With DFT-r2SCAN, we obtain for Si: silicon with 1 Au, 2 C and 2 H added, and 2 Si removed, structure 78f5d9 a ΔE vs. initial structure of -0.57 eV.